Formula	Space group	System	Theory	Remark	Highest optical phonon frequency at Γ [cm^-1]
ordered Ge0.5Sn0.5Ta2C2	P3m1	-	MACE-MPA-0 (machine-learned potential)	without LO-TO splitting	553
Pt4Na7Sb	R3	-	MACE-MPA-0 (machine-learned potential)	without LO-TO splitting	210
GaAl2	P-3m1	-1.2% biaxial strain in the (0001) plane	DFT (PBEsol)	doubtful: the k-mesh, or the interpolation on it, may be too coarse; without LO-TO splitting	274
TiC (titanium(IV) carbide)	P3m1	-	GFN1-xTB (tight binding)	doubtful: it relaxed to a cell whose proportions differ from the given one's by over 8%; without LO-TO splitting	1203